Relaxed structures from a DFT study of these cases:
- the reaction Al(acnac)* + F* + Hacnac(g) → Al(acnac)2* + HF(g) (acnac = 4-iminopent-2-en-2-olate) at a top Al atom (originally bonded to 6 F) on α-AlF3(01-12) at its sixfold site
- the reaction Al(acnac)2* + F* → Al vacancy + AlF(acnac)2(g) (acnac = 4-iminopent-2-en-2-olate) at a top Al atom (originally bonded to 6 F) on α-AlF3(01-12) at its sixfold site
- the reaction Al* + 3 F* → Al vacancy + AlF3(g) at a top Al atom (originally bonded to 6 F) on α-AlF3(01-12) at its sixfold site
- the reaction Al* + 3 F* + 2 Hacnac(g) → Al vacancy + AlF(acnac)2(g) + 2 HF(g) (acnac = 4-iminopent-2-en-2-olate) at a top Al atom (originally bonded to 6 F) on α-AlF3(01-12) at its sixfold site
- the vacancy left by removing a top Al atom (originally bonded to 6 F) and 3 F on α-AlF3(01-12) at its sixfold site
- the etch reaction AlF3(s) + 2 Hacnac(g) → AlF(acnac)2(g) + 2 HF(g) (acnac = 4-iminopent-2-en-2-olate) of bulk AlF3 (R-3c)
- a top Al atom (originally bonded to 6 F) carrying 1 acnac (the surface has 1 F fewer; acnac = 4-iminopent-2-en-2-olate) on α-AlF3(01-12) at its sixfold site
- a top Al atom (originally bonded to 6 F) carrying 2 acnac (the surface has 2 F fewer; acnac = 4-iminopent-2-en-2-olate) on α-AlF3(01-12) at its sixfold site

They can include metastable forms and reference structures, such as a clean host or a free molecule. Learned potentials proposed many of the starting structures, and made any amorphous part.

A slab (Al48C10F142H16N2O2), relaxed in r2SCAN+rVV10 with the first 56 atoms held:
220
Lattice="13.872 0 0 0.5614 13.8607 0 0 0 30" pbc="T T F"
F 6.68 0.451 6
F 13.616 0.451 6.001
F 3.353 3.916 6
F 10.285 3.914 6.001
F 6.958 7.379 6.001
F 13.898 7.383 6
F 3.633 10.847 6
F 10.57 10.849 6
F 1.965 0.369 7.363
F 8.901 0.369 7.363
F 3.991 1.794 7.396
F 10.927 1.794 7.397
F 5.574 3.834 7.363
F 12.509 3.834 7.362
F 0.663 5.26 7.395
F 7.6 5.259 7.396
F 2.246 7.3 7.363
F 9.181 7.299 7.362
F 4.272 8.725 7.396
F 11.207 8.725 7.395
F 5.854 10.765 7.363
F 12.791 10.765 7.363
F 0.944 12.19 7.396
F 7.88 12.19 7.396
Al 0.153 0.141 7.579
Al 7.089 0.141 7.579
Al 3.762 3.606 7.579
Al 10.697 3.606 7.58
Al 0.434 7.072 7.579
Al 7.37 7.071 7.579
Al 4.042 10.536 7.579
Al 10.978 10.537 7.579
Al 3.605 0.18 7.966
Al 10.541 0.18 7.967
Al 0.277 3.646 7.966
Al 7.214 3.645 7.967
Al 3.886 7.111 7.966
Al 10.822 7.111 7.965
Al 0.559 10.576 7.966
Al 7.494 10.576 7.966
F 6.93 1.913 8.076
F 13.866 1.913 8.076
F 2.002 3.298 8.083
F 8.938 3.297 8.086
F 3.603 5.378 8.076
F 10.539 5.378 8.075
F 5.611 6.763 8.085
F 12.546 6.763 8.082
F 7.211 8.843 8.075
F 14.147 8.843 8.077
F 2.283 10.227 8.084
F 9.219 10.228 8.083
F 3.883 12.308 8.076
F 10.819 12.308 8.077
F 5.891 13.693 8.084
F 12.827 13.693 8.084
F 4.143 3.339 9.416
F 11.08 3.342 9.422
F 0.811 6.806 9.417
F 7.75 6.801 9.414
F 4.417 10.258 9.418
F 11.366 10.266 9.412
F 1.072 13.772 9.483
F 8.024 13.756 9.459
F 3.295 0.618 9.608
F 10.264 0.61 9.62
F 13.832 4.031 9.622
F 6.892 4.063 9.613
F 3.559 7.542 9.611
F 10.499 7.54 9.609
F 7.169 11.002 9.609
F 14.114 10.985 9.618
F 9.347 10.99 10.847
F 4.556 12.404 10.842
F 5.472 0.601 10.911
F 12.416 0.622 10.94
F 7.607 2.021 10.927
F 2.121 4.061 10.852
F 9.06 4.073 10.865
F 4.266 5.487 10.866
F 11.207 5.492 10.867
F 5.729 7.534 10.86
F 12.666 7.54 10.874
F 0.948 8.94 10.894
F 7.879 8.945 10.856
F 2.402 10.978 10.886
F 11.522 12.413 10.889
F 0.661 2.006 11.044
Al 3.872 3.742 11.126
Al 10.811 3.749 11.131
Al 0.547 7.208 11.129
Al 7.481 7.211 11.122
Al 4.161 10.675 11.127
Al 11.098 10.674 11.116
Al 7.226 0.277 11.224
Al 0.273 0.259 11.274
Al 3.748 0.279 11.322
Al 7.343 3.75 11.343
Al 4.017 7.213 11.338
Al 10.95 7.216 11.339
Al 7.633 10.674 11.333
Al 10.705 0.29 11.359
Al 0.411 3.754 11.359
Al 0.688 10.666 11.357
F 3.491 2.046 11.605
F 10.429 2.057 11.621
F 5.585 3.44 11.614
F 12.526 3.447 11.63
F 7.089 5.521 11.593
F 14.021 5.521 11.584
F 2.264 6.885 11.61
F 9.196 6.892 11.61
F 3.773 8.974 11.615
F 10.698 8.975 11.598
F 5.876 10.349 11.608
F 12.805 10.331 11.614
F 7.394 12.418 11.623
F 14.304 12.404 11.63
F 2.566 13.793 11.62
F 9.532 13.796 11.611
F 10.77 11.121 12.841
F 3.547 4.239 12.855
F 10.502 4.244 12.859
F 14.105 7.646 12.878
F 7.162 7.684 12.858
F 3.843 11.147 12.862
F 6.985 0.684 12.959
F 8.034 10.344 13.046
F 4.709 13.823 13.01
F 11.188 0.056 13.077
F 13.839 0.547 13.075
F 7.728 3.539 13.057
F 0.838 3.614 13.074
F 4.413 6.944 13.06
F 11.332 6.947 13.064
F 1.042 10.388 13.095
F 9.112 0.749 14.236
F 2.187 0.672 14.334
F 4.284 2.178 14.316
F 8.191 12.473 14.333
F 11.293 2.198 14.401
F 12.657 4.252 14.406
F 7.873 5.638 14.403
F 2.391 7.605 14.383
F 9.318 7.601 14.417
F 4.555 9.085 14.41
F 11.469 9.096 14.376
F 6.002 11.042 14.389
Al 3.964 3.897 14.491
Al 10.932 3.934 14.498
F 5.702 4.17 14.455
Al 0.648 7.361 14.525
Al 7.572 7.364 14.501
Al 4.259 10.829 14.504
Al 11.16 10.837 14.489
F 12.903 11.059 14.533
F 1.218 12.49 14.503
F 0.963 5.639 14.567
Al 7.419 0.387 14.737
Al 3.926 0.413 14.784
Al 10.795 0.462 14.844
F 5.657 0.049 14.942
Al 0.429 0.382 14.863
F 13.953 2.146 14.903
Al 0.533 3.869 14.898
Al 7.48 3.883 14.881
Al 4.147 7.342 14.887
Al 11.082 7.362 14.89
Al 0.845 10.784 14.934
Al 7.769 10.799 14.85
F 10.906 12.533 14.92
F 9.301 3.571 15.035
F 7.143 2.14 15.054
F 2.353 3.533 15.116
F 3.803 5.545 15.109
F 10.746 5.569 15.14
F 5.948 7.029 15.093
F 12.879 7.043 15.086
F 0.51 8.989 15.146
F 7.441 9.002 15.118
F 2.649 10.462 15.098
F 9.569 10.469 15.132
F 4.121 12.469 15.132
O 13.064 13.792 15.635
F 3.799 0.889 16.418
O 10.272 1.021 16.438
F 0.236 4.126 16.529
F 7.276 4.323 16.486
F 3.85 7.742 16.48
F 10.817 7.791 16.483
F 7.439 11.16 16.467
N 1.151 0.581 16.616
F 0.605 11.086 16.565
N 8.188 13.841 16.612
H 2.106 0.939 16.653
H 11.534 3.165 16.838
H 7.644 12.994 16.787
H 12.137 11.42 16.914
C 12.93 13.384 16.948
H 10.855 12.661 17.107
C 9.801 1.929 17.227
C 11.876 12.39 17.351
C 10.719 3.072 17.568
C 7.713 0.707 17.701
H 10.173 4.01 17.665
C 0.609 0.509 17.785
C 8.581 1.819 17.845
C 13.763 13.779 17.941
H 11.943 12.246 18.426
H 11.23 2.881 18.515
H 8.338 2.554 18.601
H 5.845 0.806 18.684
H 2.395 1.157 18.776
C 6.827 0.354 18.859
H 7.24 13.135 18.911
H 13.504 13.459 18.939
C 1.344 0.977 18.997
H 0.893 1.912 19.341
H 1.256 0.254 19.808
H 7.214 0.721 19.807

A slab (Al48C10F142H16N2O2), relaxed in r2SCAN+rVV10 with the first 56 atoms held:
220
Lattice="13.872 0 0 0.5614 13.8607 0 0 0 30" pbc="T T F"
F 6.68 0.451 6
F 13.616 0.451 6.001
F 3.353 3.916 6
F 10.285 3.914 6.001
F 6.958 7.379 6.001
F 13.898 7.383 6
F 3.633 10.847 6
F 10.57 10.849 6
F 1.965 0.369 7.363
F 8.901 0.369 7.363
F 3.991 1.794 7.396
F 10.927 1.794 7.397
F 5.574 3.834 7.363
F 12.509 3.834 7.362
F 0.663 5.26 7.395
F 7.6 5.259 7.396
F 2.246 7.3 7.363
F 9.181 7.299 7.362
F 4.272 8.725 7.396
F 11.207 8.725 7.395
F 5.854 10.765 7.363
F 12.791 10.765 7.363
F 0.944 12.19 7.396
F 7.88 12.19 7.396
Al 0.153 0.141 7.579
Al 7.089 0.141 7.579
Al 3.762 3.606 7.579
Al 10.697 3.606 7.58
Al 0.434 7.072 7.579
Al 7.37 7.071 7.579
Al 4.042 10.536 7.579
Al 10.978 10.537 7.579
Al 3.605 0.18 7.966
Al 10.541 0.18 7.967
Al 0.277 3.646 7.966
Al 7.214 3.645 7.967
Al 3.886 7.111 7.966
Al 10.822 7.111 7.965
Al 0.559 10.576 7.966
Al 7.494 10.576 7.966
F 6.93 1.913 8.076
F 13.866 1.913 8.076
F 2.002 3.298 8.083
F 8.938 3.297 8.086
F 3.603 5.378 8.076
F 10.539 5.378 8.075
F 5.611 6.763 8.085
F 12.546 6.763 8.082
F 7.211 8.843 8.075
F 14.147 8.843 8.077
F 2.283 10.227 8.084
F 9.219 10.228 8.083
F 3.883 12.308 8.076
F 10.819 12.308 8.077
F 5.891 13.693 8.084
F 12.827 13.693 8.084
F 4.139 3.342 9.419
F 0.817 6.8 9.415
F 7.747 6.806 9.413
F 4.417 10.27 9.418
F 11.354 10.267 9.424
F 1.098 13.727 9.417
F 11.056 3.355 9.466
F 8.01 13.757 9.463
F 3.319 0.61 9.619
F 10.251 0.585 9.624
F 6.917 4.053 9.618
F 13.843 4.077 9.611
F 3.56 7.543 9.61
F 10.493 7.528 9.609
F 7.177 11 9.61
F 14.105 11.009 9.61
F 12.668 7.529 10.837
F 12.405 0.581 10.901
F 0.689 2.014 10.862
F 2.131 4.074 10.868
F 9.075 4.056 10.943
F 4.266 5.493 10.876
F 11.202 5.472 10.946
F 5.723 7.543 10.865
F 0.943 8.949 10.866
F 7.874 8.944 10.865
F 2.404 10.998 10.864
F 9.344 10.992 10.893
F 4.56 12.416 10.88
F 11.524 12.393 10.878
F 5.475 0.608 10.969
F 7.608 2.007 10.96
Al 0.285 0.279 11.126
Al 3.879 3.748 11.132
Al 0.542 7.206 11.123
Al 7.478 7.21 11.124
Al 4.156 10.679 11.129
Al 11.096 10.673 11.142
Al 7.231 0.264 11.229
Al 10.824 3.718 11.237
Al 0.421 3.744 11.344
Al 4.012 7.22 11.341
Al 10.951 7.211 11.326
Al 0.69 10.677 11.331
Al 7.62 10.67 11.339
Al 3.754 0.288 11.357
Al 10.694 0.25 11.375
Al 7.351 3.75 11.352
F 10.442 1.993 11.645
F 3.483 2.052 11.616
F 5.587 3.433 11.6
F 12.565 3.389 11.604
F 7.081 5.524 11.579
F 14.036 5.512 11.613
F 2.257 6.896 11.609
F 9.195 6.902 11.611
F 3.756 8.983 11.611
F 10.703 8.984 11.601
F 5.862 10.341 11.599
F 12.816 10.344 11.618
F 7.37 12.413 11.621
F 14.33 12.438 11.619
F 2.557 13.813 11.601
F 9.521 13.758 11.61
F 13.867 0.762 12.862
F 3.571 4.222 12.867
F 7.148 7.657 12.863
F 14.098 7.689 12.858
F 3.84 11.147 12.868
F 10.805 11.167 12.895
F 7.039 0.62 12.99
F 10.605 4.079 12.982
F 11.389 7.024 13.024
F 4.092 0.009 13.079
F 0.835 3.475 13.062
F 7.687 3.577 13.063
F 4.386 6.955 13.067
F 1.09 10.394 13.053
F 7.968 10.357 13.051
F 11.639 13.762 13.118
F 11.3 2.085 14.397
F 4.283 2.167 14.428
F 12.716 4.142 14.421
F 0.957 5.634 14.413
F 2.373 7.618 14.42
F 9.305 7.661 14.36
F 4.541 9.09 14.416
F 11.529 9.086 14.419
F 5.992 11.056 14.426
F 12.947 11.094 14.392
F 1.28 12.543 14.373
F 8.227 12.47 14.419
Al 0.415 0.429 14.492
F 2.143 0.668 14.467
F 9.167 0.684 14.495
Al 3.975 3.902 14.513
F 5.7 4.196 14.462
F 7.877 5.643 14.539
Al 0.633 7.362 14.501
Al 7.567 7.361 14.508
Al 4.253 10.827 14.512
Al 11.195 10.818 14.54
Al 7.401 0.353 14.757
Al 10.963 3.817 14.782
Al 11.071 7.338 14.816
Al 3.919 0.404 14.909
Al 10.874 0.407 14.944
Al 0.556 3.878 14.894
Al 7.475 3.853 14.891
F 10.67 5.613 14.883
Al 4.138 7.343 14.9
Al 0.844 10.808 14.851
Al 7.754 10.777 14.876
F 5.656 0.021 15.038
F 7.058 2.107 14.955
F 9.22 3.481 15.001
F 9.53 10.373 14.982
F 12.678 0.011 15.057
F 0.239 2.06 15.134
F 2.356 3.547 15.083
F 3.79 5.553 15.123
F 5.928 7.024 15.083
F 12.886 7.02 15.091
F 0.485 9.018 15.118
F 7.396 8.985 15.137
F 2.625 10.472 15.085
F 4.097 12.456 15.146
O 10.984 12.413 15.483
F 3.663 0.809 16.514
F 7.218 4.124 16.531
F 0.377 4.296 16.51
F 10.795 7.663 16.451
F 3.855 7.757 16.493
F 7.498 11.134 16.494
F 0.583 11.241 16.456
O 10.89 0.994 16.637
H 11.123 9.883 16.64
N 7.722 0.399 16.683
N 11.182 4.005 16.706
C 10.672 12.012 16.772
H 10.89 4.967 16.861
H 7.211 1.219 17.007
H 12.509 10.933 17.065
C 11.431 10.79 17.184
H 13.275 12.99 17.297
C 11.86 1.1 17.514
C 9.816 12.589 17.628
C 8.975 13.768 17.652
C 11.832 3.604 17.762
C 12.309 2.29 18.015
C 13.009 13.7 18.079
H 11.227 10.527 18.219
H 11.684 5.574 18.631
H 9.817 12.098 18.594
H 13.337 0.05 18.669
H 12.278 13.206 18.724
H 13.046 2.221 18.805
C 12.137 4.605 18.837
H 13.222 4.73 18.869
C 8.335 0.545 19.006
H 7.698 1.428 19.004
H 9.34 0.831 19.326
H 8.516 13.687 19.734
H 11.816 4.245 19.816

A slab (Al48C10F142H16N2O2), relaxed in r2SCAN+rVV10 with the first 56 atoms held:
220
Lattice="13.872 0 0 0.5614 13.8607 0 0 0 30" pbc="T T F"
F 6.68 0.451 6
F 13.616 0.451 6.001
F 3.353 3.916 6
F 10.285 3.914 6.001
F 6.958 7.379 6.001
F 13.898 7.383 6
F 3.633 10.847 6
F 10.57 10.849 6
F 1.965 0.369 7.363
F 8.901 0.369 7.363
F 3.991 1.794 7.396
F 10.927 1.794 7.397
F 5.574 3.834 7.363
F 12.509 3.834 7.362
F 0.663 5.26 7.395
F 7.6 5.259 7.396
F 2.246 7.3 7.363
F 9.181 7.299 7.362
F 4.272 8.725 7.396
F 11.207 8.725 7.395
F 5.854 10.765 7.363
F 12.791 10.765 7.363
F 0.944 12.19 7.396
F 7.88 12.19 7.396
Al 0.153 0.141 7.579
Al 7.089 0.141 7.579
Al 3.762 3.606 7.579
Al 10.697 3.606 7.58
Al 0.434 7.072 7.579
Al 7.37 7.071 7.579
Al 4.042 10.536 7.579
Al 10.978 10.537 7.579
Al 3.605 0.18 7.966
Al 10.541 0.18 7.967
Al 0.277 3.646 7.966
Al 7.214 3.645 7.967
Al 3.886 7.111 7.966
Al 10.822 7.111 7.965
Al 0.559 10.576 7.966
Al 7.494 10.576 7.966
F 6.93 1.913 8.076
F 13.866 1.913 8.076
F 2.002 3.298 8.083
F 8.938 3.297 8.086
F 3.603 5.378 8.076
F 10.539 5.378 8.075
F 5.611 6.763 8.085
F 12.546 6.763 8.082
F 7.211 8.843 8.075
F 14.147 8.843 8.077
F 2.283 10.227 8.084
F 9.219 10.228 8.083
F 3.883 12.308 8.076
F 10.819 12.308 8.077
F 5.891 13.693 8.084
F 12.827 13.693 8.084
F 4.144 3.34 9.424
F 11.081 3.327 9.408
F 0.818 6.794 9.411
F 7.748 6.799 9.419
F 4.431 10.263 9.415
F 8.025 13.735 9.42
F 11.327 10.293 9.477
F 1.069 13.757 9.46
F 3.31 0.61 9.615
F 10.254 0.594 9.62
F 6.884 4.073 9.612
F 13.834 4.059 9.615
F 3.572 7.534 9.614
F 10.497 7.552 9.608
F 7.206 11.008 9.617
F 14.114 10.997 9.612
F 9.052 4.059 10.843
F 11.203 5.484 10.828
F 0.959 8.936 10.849
F 5.465 0.611 10.887
F 0.662 2.015 10.926
F 7.598 2.022 10.879
F 2.133 4.065 10.87
F 4.276 5.48 10.887
F 5.738 7.524 10.875
F 12.671 7.53 10.857
F 7.885 8.944 10.874
F 2.42 10.987 10.854
F 4.584 12.409 10.869
F 11.495 12.403 10.935
F 12.397 0.596 10.981
F 9.357 11.003 10.974
Al 7.207 0.276 11.135
Al 3.878 3.738 11.139
Al 10.81 3.745 11.107
Al 0.551 7.208 11.118
Al 7.491 7.207 11.13
Al 4.165 10.676 11.125
Al 0.288 0.266 11.224
Al 0.414 3.746 11.346
Al 7.347 3.747 11.34
Al 4.022 7.211 11.345
Al 10.959 7.212 11.33
Al 0.704 10.664 11.338
Al 7.634 10.677 11.347
Al 11.11 10.675 11.256
Al 3.754 0.276 11.355
Al 10.673 0.272 11.357
F 3.499 2.043 11.621
F 10.416 2.049 11.598
F 5.599 3.426 11.621
F 12.521 3.441 11.615
F 7.105 5.508 11.614
F 14.032 5.515 11.591
F 2.27 6.885 11.609
F 9.204 6.881 11.603
F 3.78 8.974 11.613
F 10.707 8.96 11.649
F 5.88 10.343 11.597
F 12.835 10.323 11.627
F 7.369 12.441 11.621
F 14.33 12.411 11.625
F 2.586 13.786 11.6
F 9.474 13.818 11.586
F 10.456 4.263 12.816
F 6.947 0.757 12.882
F 3.591 4.206 12.886
F 7.175 7.657 12.873
F 14.11 7.666 12.853
F 3.861 11.147 12.859
F 0.091 0.68 12.96
F 11.35 6.872 13.037
F 1.135 10.333 13.035
F 10.865 11.131 13.039
F 4.173 0.009 13.071
F 0.841 3.545 13.052
F 7.732 3.489 13.077
F 4.416 6.939 13.068
F 7.993 10.365 13.06
F 11.499 13.81 13.083
F 11.216 2.175 14.193
F 12.663 4.184 14.344
F 11.492 9.011 14.301
F 13 11.119 14.335
F 1.331 12.485 14.317
F 2.192 0.695 14.425
F 4.307 2.159 14.444
Al 10.943 3.906 14.423
F 2.403 7.599 14.399
F 9.323 7.559 14.414
F 4.585 9.076 14.404
F 6.017 11.045 14.391
F 8.204 12.538 14.353
Al 7.347 0.41 14.523
F 9.1 0.761 14.514
Al 3.977 3.884 14.537
F 5.733 4.127 14.511
F 0.97 5.627 14.454
F 7.882 5.599 14.458
Al 7.583 7.341 14.517
Al 0.659 7.357 14.492
Al 4.273 10.817 14.5
Al 0.447 0.367 14.73
Al 11.105 7.33 14.847
Al 0.866 10.827 14.831
Al 11.281 10.778 14.792
Al 3.896 0.4 14.918
Al 10.905 0.438 14.859
Al 0.542 3.863 14.88
Al 7.508 3.854 14.91
Al 4.16 7.341 14.893
Al 7.781 10.77 14.854
F 13.134 13.798 14.859
F 0.147 2.13 14.984
F 5.721 0.066 15.082
F 7.17 2.065 15.129
F 9.341 3.517 15.076
F 2.353 3.556 15.12
F 3.836 5.541 15.128
F 10.771 5.522 15.097
F 5.959 7 15.101
F 12.91 7.012 15.082
F 0.506 8.998 15.105
F 7.433 8.976 15.135
F 2.666 10.448 15.078
F 9.528 10.431 15.065
F 4.153 12.451 15.14
O 10.871 12.593 15.548
F 7.463 11.2 16.447
O 0.621 0.107 16.473
F 3.731 0.793 16.534
F 0.202 4.244 16.476
F 7.345 4.194 16.54
F 10.845 7.68 16.467
F 3.871 7.76 16.483
N 11.892 10.254 16.53
F 0.626 11.132 16.467
N 11.073 1.323 16.568
H 12.58 9.512 16.577
H 8.714 0.721 16.714
H 10.321 2.002 16.66
H 8.201 13.12 16.662
C 10.265 12.616 16.782
C 9.127 13.563 17.054
C 0.152 0.013 17.65
C 11.698 1.258 17.743
C 11.568 10.714 17.686
C 10.61 11.775 17.779
H 8.955 13.618 18.127
C 12.821 0.515 18.171
H 1.778 12.176 18.27
H 2.64 13.689 18.507
H 10.091 2.452 18.595
C 1.662 13.211 18.603
H 12.845 9.354 18.738
H 10.111 11.903 18.729
C 11.105 2.125 18.83
C 12.142 10.159 18.941
H 11.733 3.012 18.953
H 12.849 0.476 19.253
H 12.651 10.954 19.491
H 11.339 9.781 19.579
H 1.328 13.231 19.637
H 11.094 1.605 19.787
